Computed values

Within B2GP-PLYP-D3(BJ)//ωB97X-D3(BJ), the gas-phase ion-pair formation e⁻ + Si2H5Cl → SiH3SiHCl⁺ + H⁻ + e⁻ (parent molecule: chlorodisilane) (remark: not checked against measurements) is found to have a thermochemical threshold E_th(0 K) of 10.49 eV.
Within DFT (r2SCAN), defect complex of an oxygen vacancy and an added fluorine atom near the a-HfO2/a-SiO2 heterointerface (1.2 Å from interface 1 on the amorphous HfO2 side) (remark: one site in one model; a nearby site is lower; a lower state of another sort isn't counted; a lower structure may be missing; includes a wider rearrangement of the stack; not checked against measurements) is found to have a fluorine binding energy with respect to interstitial F 4.7 Å into amorphous HfO2 (positive = bound), Fermi level at the valence-band maximum of amorphous HfO2 of 0.82 eV and a binding energy relative to interstitial F 4.7 Å into amorphous HfO2, bound positive, midgap Fermi level of amorphous HfO2 of 2.05 eV.